DFT results

clean (111) surface of aluminum, surface Al atom (bonded to 6 Al, and to N of the adsorbate; 0.7 Å above the adsorbate-free surface's top heavy atom) beside intact adsorbed SiMe2(NMe2)2, at a coverage of 0.91/nm²
functional: r2SCAN+rVV10
smallest bonded Al–Al distance: 2.87 Å
max. Al-Al bond distance: 2.92 Å
surface–adsorbate Al–N bond length: 2.18 Å